DFT results

compound & space group & case & method & maximum PM-phase persistent d-shell moment [μ_B] & maximum short-time (τ = 0) d-shell moment [μ_B] \\
\hline
FeGa5 intermetallic & I4/mcm & zinc substituting for gallium (2-fold site), sublattice concentration 1/20 & PBEsol+DMFT & 0.611 & 1.776 \\